Calculated properties

LAK on r2SCAN geometries run on amorphous In-Ga-Zn oxide (In:Ga:Zn = 1:1:4), O atom (neighbours Zn at 1.87 Å (which has 4 O), Zn at 1.89 Å (4 O), Zn at 1.89 Å (5 O); 1.98 Å from the defect) at an O vacancy (charge +2; the missing O was bonded to 1 Ga and 3 Zn; nearest metals Zn at 1.8 Å, Zn at 2.3 Å, Zn at 2.3 Å, Ga at 2.3 Å and Ga at 3.2 Å) (remark: such values missed their lab check; a learned potential made the glass; includes a lasting rearrangement of the glass) finished: NQCC C_Q for ¹⁷O = 3.35 MHz, EFG asymmetry parameter η = 0.25
HSE06 on r2SCAN geometries run on amorphous In-Ga mixed oxide with a molar In-to-Ga ratio of 1:2, O atom (neighbours Ga at 1.84 Å (which has 4 O), Ga at 1.93 Å (4 O), Ga at 1.95 Å (4 O); 2.48 Å from the defect) at an O vacancy (charge +1; the missing O was bonded to 1 In and 2 Ga; nearest metals In at 1.9 Å, Ga at 1.9 Å, Ga at 2.3 Å, Ga at 3.1 Å and Ga at 3.7 Å) (remark: a learned potential made the glass; this form is never the stable one in HSE06) finished: local s spin magnetization inside the PAW sphere = 0.009 electrons, p contribution to the atom's net spin in its projector augmented-wave (PAW) sphere = 0.039 electrons
r2SCAN+rVV10 run on atomic N adsorbed on hydroxylated wurtzite ZnO(0001), with 5.6 bridging OH per nm², coverage 0.92 per nm² (remark: not checked against measurements; the slab has an unscreened polarization field; a bond of the surface opens) finished: adsorption energy, defined as E(adsorbate/surface) − E(surface) − E(free adsorbate) = -1.82 eV, adsorption energy referenced to half a gas-phase N2 molecule = 2.97 eV
transition-state theory on HSE06-D3(BJ)//r2SCAN+rVV10 run on amorphous SiO2 with 4.1 OH/nm², HfCl4 adsorbed on a full inhibitor layer of methanesulfonic acid (bound by MeSO3H + OH* → CH3SO3* + H2O; 3.4 per nm²), less one molecule per cell,, 1.45 nm² cell (remark: not checked against measurements; one patch of a glass that a learned potential made; the slab has a lower form; with estimated vibrations) finished: Ea(molecular desorption, 250 °C) in the Arrhenius rate law = 1.26 eV, common logarithm of k_des in s⁻¹ for the molecularly adsorbed species leaving intact at 150 °C = 2.9, common logarithm of k_des in s⁻¹ for the molecularly adsorbed species leaving intact at 250 °C = 5.8, common logarithm of k_des in s⁻¹ for the molecularly adsorbed species leaving intact at 350 °C = 7.7
DLPNO-CCSD(T)/CBS//B3LYP-D4 plus ωB97M-V/SMD solvation run on Si-Ge bond breaking by OH⁻(aq) in SiGe modeled as a SiHF2-GeH3 cluster, 3 further explicit waters, etchant at 1 mol/L, associative path (remark: this method missed its lab check; no saddle was found, so a constrained structure stands in for it) finished: first transition-state free energy with respect to infinitely separated reactants (silicon–oxygen bond formation and hydrogen transfer, 25 °C) = 45.6 kJ mol⁻¹
LAK on r2SCAN geometries run on amorphous form of InGaZnO4, O atom (bonded to 3 Ga; 2.63 Å from the defect) at an O vacancy holding one H (charge +1; as H on metal; the missing O was bonded to 1 Ga and 2 Zn; nearest metals Ga at 1.7 Å, Zn at 2.2 Å, Zn at 2.3 Å, Ga at 3.2 Å and Ga at 3.4 Å) (remark: such values missed their lab check; a learned potential made the glass) finished: NQCC C_Q for ¹⁷O = 3.59 MHz
PBEsol ΔSCF on HSE06 geometries run on layer of (100)-oriented o-Hf0.5Zr0.5O2 with an amorphous Al2O3 underlayer, Zr atom (bonded to 7 O at 1.99 to 2.53 Å; 1.1 Å into the orthorhombic Hf0.5Zr0.5O2 from the interface) in a stack (remark: atoms' shifts narrowly missed their lab check; one small model of the interface; the alloy is an ordered stand-in) finished: Zr 3d binding energy minus its mean value inside the orthorhombic Hf0.5Zr0.5O2 = -0.06 eV, initial-state part of the Zr 3d shift (relative to the mean line inside the orthorhombic Hf0.5Zr0.5O2) = -0.14 eV, final-state (screening) part of the Zr 3d shift (relative to the mean line inside the orthorhombic Hf0.5Zr0.5O2) = 0.08 eV
DD-PBE0 on HSE06 geometries run on ferroelectric orthorhombic HfO2, Hf vacancy, charge -1, spin 1/2, about C1 symmetry, nucleus: Hf with 7 O at 2.06 to 2.39 Å, 3.23 Å from the atom with the most spin (remark: the state is in doubt; the electron may be partly the host's own; the isotropic part lacks core polarization) finished: isotropic hyperfine coupling constant of ¹⁷⁷Hf = -4.99 MHz, dipolar ¹⁷⁷Hf hyperfine coupling constant T (A∥ = a_iso + 2T) = -0.11 MHz
transition-state theory on RPBE with r2SCAN+rVV10's prefactor run on Cu on W(110)-supported pseudomorphic bilayer Ta (one adatom) (remark: not checked against measurements; the added element's arrangement is assumed) finished: hopping rate per path in the easiest direction at 25 °C = 4.4e+07 s⁻¹, hopping rate per path in the easiest direction at 100 °C = 3.5e+08 s⁻¹, hopping rate per path in the easiest direction at 250 °C = 3.7e+09 s⁻¹, hopping rate per path in the easiest direction at 400 °C = 1.3e+10 s⁻¹
HISS run on F_O defect in a-In-Ga-O (In/Ga = 2/1), at an O site originally bonded to Ga at 1.87 Å, Ga at 1.92 Å, In at 2.24 Å, Fermi level at the conduction band minimum, against ½F2 and ½O2 (remark: a learned potential made the glass; not checked against measurements; one site in one model; may include the glass's own relaxation) finished: formation energy in charge state +1 = -1.13 eV
rev-vdW-DF2 run on interstitial P in the subsurface of Al/Ir-terminated IrAl(110), 2.0 P atoms/nm², most stable site 2.15 to 4.3 Å deep (remark: a whole plane shifted sideways, so it may depend on the slab's size; metastable, as a structure with a displaced host atom lies lower) finished: P height above the topmost atoms of the clean surface = -2.54 Å, distance from the phosphorus atom to its nearest iridium neighbor = 2.19 Å, distance from the phosphorus atom to its nearest aluminum neighbor = 2.23 Å, AIM atomic charge q_P = -0.70 e
r2SCAN+rVV10 run on rutile-type TiO2, (101) film at -0.5% biaxial strain, space group P21/c (remark: not checked against measurements) finished: mean distance between titanium and its coordinating neighbours = 1.951 Å, minimum bond length around Ti = 1.942 Å, effective number of nearest neighbors around Ti = 6, maximum deviation of titanium from its ideal crystallographic position = 0.00 Å, maximum deviation of oxygen from its ideal crystallographic position = 0.01 Å
HISS run on Cl on O's site in amorphous In-Ga oxide (In:Ga = 1:1), mean over sites (remark: a learned potential made the glass; not checked against measurements; the sites that gave a value needn't be typical) finished: V_O filling energy per ½Cl2 (charge 0 vacant, +1 occupied, εF at the CBM, negative if energy is released) = -1.84 eV
r2SCAN+rVV10//rev-vdW-DF2 run on the reaction Al(CH3)3Cl* → Al(CH3)2Cl* + CH3* on Al/Co-terminated CoAl(110) (remark: the same calculation in rev-vdW-DF2 missed its lab check; no saddle, as the path falls straight to the products; the slab's lower magnetic state isn't used; further bonds break past the saddle) finished: top of the proposed energy profile, referenced to the adsorbed reactant = 0.09 eV
rev-vdW-DF2 on r2SCAN+rVV10 geometries run on phosphosilicate glass (PSG) with P:Si = 1:8 (Si32P4O74 model), reaction P-O + NH3 → P-NH2 + H-O of one molecule with one P-O bond, at one 1.56 Å bond picked as typical, with the attacked P bonded to 4 O, and the leaving O to 1 P and 1 Si at an angle of 143° to the bond (remark: barely checked against measurements; the glass is a bond-switching model; probably about 0.2 eV too low, to judge by coupled cluster on molecules; the highest of 2 saddles; the H passes by way of another atom; a higher saddle may lie on the way) finished: energy of the transition state with respect to the separated reactants (free molecule and glass) = 1.41 eV
r2SCAN-D4//ωB97X-D3(BJ) run on gas-phase ion-pair dissociation e⁻ + TiF2Cl → TiF2⁺ + Cl⁻ + e⁻ (remark: not checked against measurements) finished: thermochemical threshold at 0 K = 9.22 eV